## MoSeTe, sheet, +3% uniaxial strain along a shortest lattice vector
PET-OMAD-S (machine-learned potential) results
softest optical mode frequency at q = 0 (negative if unstable): 134.4 1/cm

## RhCo (P-6m2, no. 187), +3% biaxial strain in the (0001) plane, other dimensions held
PBEsol results
density of states N(E) averaged over approximately EF ± 0.2 eV: 1.149 states/eV per atom
average vF: 3.417 10⁵ m/s
electron spin polarization in an energy window around EF: -14.95 %
maximum spin magnetic moment on a single atom: 1.998 μB
E_strain: 37.40 meV per atom
average in-plane stress (tensile positive): 15.09 GPa